Simulation summary

According to r²SCAN+rVV10, P4O9 in P21/m, #11 has a bulk elastic modulus of 42 GPa.
According to r2SCAN, orthorhombic MnNiSi has a bulk elastic modulus of 157 GPa.
At the r²SCAN+U level, Co3MnF12 in P-1, #2 shows a bulk elastic modulus of 33 GPa.
At the r²SCAN+rVV10 level, Mn5As2Te2 in P-4m2, #115 shows a bulk elastic modulus of 30 GPa.
According to r²SCAN+U, KCuCl3 in Pnma, #62 has a bulk elastic modulus of 20 GPa.
According to r²SCAN+rVV10, Mg2TeSe in I-42d has a bulk elastic modulus of 44 GPa.
According to r2SCAN, Ta2MnCo5B2 in P4/mbm, #127 has a bulk elastic modulus of 252 GPa.
At the r²SCAN+U level, Mn2Si3O8 in P-4, #81 shows a bulk elastic modulus of 54 GPa.